First-principles data

PBEsol predicts that substitutional cadmium in nickel (Ni) [Fm3̄m] has an on-site magnetic moment of the solute of 0.0 μB and a difference in total spin moment between the defective and perfect supercells, M(defect) − M(perfect) of -1.9 μB.
RPBE predicts that Cr on Au's site in Au [Fm-3m] has an on-site magnetic moment of the solute of 3.8 μB and a difference in total spin moment between the defective and perfect supercells, M(defect) − M(perfect) of 4.2 μB.
PBEsol gives Ru on Co's site next to a vacancy of Co in hcp Co [P63/mmc] (in the lowest form on its migration path) an on-site magnetic moment of the solute of 0.3 μB and a difference in total spin moment between the defective and perfect supercells, M(defect) − M(perfect) of -3.5 μB.
r2SCAN gives substitutional tantalum in silver (Ag) [Fm3̄m] an on-site magnetic moment of the solute of 0.8 μB and a difference in total spin moment between the defective and perfect supercells, M(defect) − M(perfect) of 1.3 μB.
RPBE gives vanadium (V, which isn't a vacancy) on Al's site next to a vacancy of Al in Al [Fm-3m] (in the lowest form on its migration path) an on-site magnetic moment of the solute of 0.8 μB and a difference in total spin moment between the defective and perfect supercells, M(defect) − M(perfect) of 0.8 μB.
PBEsol predicts that substitutional cobalt in body-centered cubic niobium has an on-site magnetic moment of the solute of 0.0 μB and a difference in total spin moment between the defective and perfect supercells, M(defect) − M(perfect) of 0.0 μB.